crystal	space group	theory	energy of formation [eV per atom]
Sc4O4SeS	P-3m1	r2SCAN+rVV10	-3.33